Simulation summary

With r2SCAN+rVV10, we obtain for TaHf$_{2}$S$_{3}$Se$_{3}$ (space group #146) an average DOS within approximately ±0.2 eV of the Fermi level of 0.397 states/eV per atom. Calculations on NbTi$_{4}$CN$_{4}$(110) (space group #139) (8.5 Å thick) with DFT-r2SCAN yield an average DOS within approximately ±0.2 eV of the Fermi level of 0.428 states/eV per atom. Calculations on Zr$_{4}$BTe$_{4}$(010) (space group #12) (7.5 Å thick) with DFT-r2SCAN yield an average DOS within approximately ±0.2 eV of the Fermi level of 0.325 states/eV per atom. With DFT-PBEsol, we obtain for In$_{4}$AgZr$_{5}$(101) (space group #123) (9.2 Å thick) an average DOS within approximately ±0.2 eV of the Fermi level of 0.928 states/eV per atom. Calculations on Sn$_{2}$Co(100) (space group #140) (6.3 Å thick) with r2SCAN+rVV10 yield an average DOS within approximately ±0.2 eV of the Fermi level of 0.701 states/eV per atom. With SG4, we obtain for Rh$_{2}$B(010) (space group #62) (7.5 Å thick) an average DOS within approximately ±0.2 eV of the Fermi level of 1.064 states/eV per atom. With BEEF-vdW, we obtain for AlCuLu(10$\bar{1}$0) (space group #189) (18.1 Å thick) (remark: doubtful) an average DOS within approximately ±0.2 eV of the Fermi level of 0.551 states/eV per atom. With TASK, we obtain for the (110) surface of Au4Ag5 (space group I4/mmm) (6.1 Å film) (remark: doubtful: the k-mesh, or the interpolation on it, may be too coarse) an average DOS within approximately ±0.2 eV of the Fermi level of 0.295 states/eV per atom. Calculations on RhIr$_{8}$(100) (space group #139) (16.2 Å thick) with DFT-PBEsol yield an average DOS within approximately ±0.2 eV of the Fermi level of 1.179 states/eV per atom. Calculations on AgCa$_{5}$(100) (space group #12) (12.1 Å thick) with vdW-DF3-opt2 (remark: doubtful) yield an average DOS within approximately ±0.2 eV of the Fermi level of 1.286 states/eV per atom. Calculations on the (11-20) surface of Ba3Au (space group R-3m) (9.2 Å film) with DFT-r2SCAN yield an average DOS within approximately ±0.2 eV of the Fermi level of 1.387 states/eV per atom. Calculations on a two-dimensional (2D) nanosheet of VMoSe$_{2}$Te$_{2}$ (space group #6) (layer count 2) with DFT-HSE06 yield an average DOS within approximately ±0.2 eV of the Fermi level of 0.118 states/eV per atom, a spin polarization P close to the Fermi level of -64.45 % and a highest spin moment of any atom of 1.557 Bohr magnetons. With DFT-HSE06, we obtain for the (11-20) surface of Cr2AlC (space group R-3m) (5.6 Å film) an average DOS within approximately ±0.2 eV of the Fermi level of 0.246 states/eV per atom, a spin polarization P close to the Fermi level of 19.49 % and a highest spin moment of any atom of 2.911 Bohr magnetons. Calculations on CuCaO$_{2}$ (space group #63) with DFT-HSE06 yield an average DOS within approximately ±0.2 eV of the Fermi level of 0.128 states/eV per atom. With optB88-vdW, we obtain for a slab cut parallel to the (010) plane of Al$_{2}$GaNiPd$_{2}$Hf$_{3}$ (~12 Å slab cut parallel to the {10-10} planes of the hexagonal parent structure) an average DOS within approximately ±0.2 eV of the Fermi level of 0.625 states/eV per atom. Calculations on the (11-20) surface of CaZnSi (space group P63/mmc) (6.3 Å film) with DFT (LDA) yield an average DOS within approximately ±0.2 eV of the Fermi level of 0.604 states/eV per atom. Calculations on ZrSbSe(100) (space group #71) (3.8 Å thick) with DFT-r2SCAN yield an average DOS within approximately ±0.2 eV of the Fermi level of 0.221 states/eV per atom. Calculations on PtBaGe$_{3}$(100) (space group #107) (4.6 Å thick) with r2SCAN+SOC yield an average DOS within approximately ±0.2 eV of the Fermi level of 0.630 states/eV per atom. Calculations on the (001) surface of Zr2Pd2Au (space group Cmcm) (4.9 Å film) with DFT-PBEsol yield an average DOS within approximately ±0.2 eV of the Fermi level of 0.822 states/eV per atom. Calculations on AlAgCoTi(110) (space group #99) (16.1 Å thick) with DFT-r2SCAN yield an average DOS within approximately ±0.2 eV of the Fermi level of 0.750 states/eV per atom. Calculations on the (10-10) surface of AuBi2Sb (space group R-3m) (3.7 Å film) with DFT-PBEsol (remark: doubtful) yield an average DOS within approximately ±0.2 eV of the Fermi level of 0.396 states/eV per atom. Calculations on AlCa$_{2}$Sr (space group #123) with DFT-r2SCAN yield an average DOS within approximately ±0.2 eV of the Fermi level of 0.821 states/eV per atom and a mean Fermi speed of 4.384 10⁵ m/s. With r2SCAN+D3(BJ)-ATM, we obtain for the (110) surface of Sr2Pd2Zn3 (space group C2/m) (11.4 Å film) an average DOS within approximately ±0.2 eV of the Fermi level of 0.461 states/eV per atom. Calculations on CoHfGe(001) (space group #62) (7.1 Å thick) with DFT-PBEsol yield an average DOS within approximately ±0.2 eV of the Fermi level of 0.876 states/eV per atom.